First-principles data

D022-Mn3Ga [I4/mmm], +2% uniaxial strain along [001], other dimensions held by DFT-r2SCAN → mean nearest-neighbour distance 2.668 Å, shortest Ga–X distance (X in the first shell) 2.668 Å, maximum distance from Ga to its first-shell neighbors 2.699 Å
Sc7InO12 [Pm] by DFT-r2SCAN → mass per unit volume 4.896 g/cc, mean nearest-neighbour distance 2.100 Å, a 5.607 Å, b lattice parameter 3.061 Å, cell parameter along the c axis 12.28 Å, cell angle beta (conventional cell) 90.14 °